Calculated properties

Compound, Space group, System, measured, Theory, Result
TiTe2, Cmce, -, "TiTe2 (hexagonal, P-3m1): density = 6.34 g/cm³", r2SCAN+rVV10, density 5.912 g/cm³; mean distance to the nearest neighbour 2.769 Å; lattice constant a 3.788 Å; lattice constant b 6.514 Å; lattice constant c 13.80 Å; mean distance from the Ti site to its 6 nearest neighbours 2.770 Å
V5Au7, C2/m, -, -, PBEsol, density 14.74 g/cm³; mean distance to the nearest neighbour 2.700 Å; lattice constant a 9.024 Å; lattice constant b 3.810 Å; lattice constant c 11.42 Å; β of the conventional cell 110.4 °
Sn4C2AsSe, P-6m2, -, -, r2SCAN, density 7.218 g/cm³; mean distance to the nearest neighbour 2.565 Å; lattice constant a 3.670 Å; lattice constant c 12.88 Å; mean distance from the Sn site to its 3 nearest neighbours 2.488 Å
TaPt3, Pm-3m, -2% biaxial strain in the (110) plane, -, r2SCAN, density 20.39 g/cm³; mean distance to the nearest neighbour 2.754 Å; shortest distance from Ta to its first shell of neighbours 2.754 Å; longest distance from Ta to its first shell of neighbours 2.908 Å; strain normal to the (110) plane 3.480 %
Mg2SnSe4, Fd-3m, -, -, r2SCAN, density 4.636 g/cm³; mean distance to the nearest neighbour 2.606 Å; lattice constant a 11.15 Å; mean distance from the Se site to its 4 nearest neighbours 2.667 Å
In4GaSb5, I-4, -, -, r2SCAN, density 5.585 g/cm³; mean distance to the nearest neighbour 2.749 Å; lattice constant a 10.22 Å; lattice constant c 6.472 Å; mean distance from the Sb site to its 4 nearest neighbours 2.803 Å
KAuC2N2, R-3m, -, KAuC2N2 (R-3): density = 3.452 g/cm³, HSE06, density 3.211 g/cm³; mean distance to the nearest neighbour 1.586 Å
CsKCuBrCl6, P4_2/mmc, -, -, HSE06, density 2.776 g/cm³; mean distance to the nearest neighbour 2.561 Å; lattice constant a 7.627 Å; lattice constant c 10.86 Å
fluorite-type SiO2, Fm-3m, -, "SiO2 (amorphous, fused quartz): density = 2200 kg/m³ (298 K)", r2SCAN+D3(BJ), density 4.323 g/cm³; mean distance to the nearest neighbour 1.957 Å; lattice constant a 4.520 Å; mean distance from the Si site to its 8 nearest neighbours 1.957 Å
NaBiS2, R3m, ordered R3m structure with 55% unlike-atom pairs, -, HSE06, density 4.956 g/cm³; mean distance to the nearest neighbour 2.729 Å; lattice constant a 8.030 Å; lattice constant c 21.32 Å
CuAu2Sn4, C2/m, -, -, r2SCAN, density 9.818 g/cm³; mean distance to the nearest neighbour 2.700 Å; lattice constant a 12.78 Å; lattice constant b 4.191 Å; lattice constant c 7.066 Å; β of the conventional cell 123.5 °
RuPd3, Pm-3m, -, -, r2SCAN, density 11.98 g/cm³; mean distance to the nearest neighbour 2.741 Å; lattice constant a 3.877 Å; mean distance from the Ru site to its 12 nearest neighbours 2.741 Å
UPdZn4, F-43m, -, -, PBEsol, density 10.31 g/cm³; mean distance to the nearest neighbour 2.722 Å; lattice constant a 7.310 Å; mean distance from the Zn site to its 6 nearest neighbours 2.584 Å
AlGa3Se4Te2, Cm, -, -, r2SCAN, density 4.811 g/cm³; mean distance to the nearest neighbour 2.419 Å; lattice constant a 13.09 Å; lattice constant b 4.009 Å; lattice constant c 11.69 Å; β of the conventional cell 114.7 °
Ni2Cu4Al, C2/m, -, -, PBEsol, density 8.320 g/cm³; mean distance to the nearest neighbour 2.457 Å; lattice constant a 10.46 Å; lattice constant b 2.611 Å; lattice constant c 6.198 Å; β of the conventional cell 110.1 °
BaC2, C2/m, -, BaC2 (I4/mmm): density = 3.9 g/cm³ (X-ray density), HSE06, density 3.836 g/cm³; mean distance to the nearest neighbour 1.818 Å; lattice constant a 8.067 Å; lattice constant b 4.394 Å; lattice constant c 8.297 Å; β of the conventional cell 108.2 °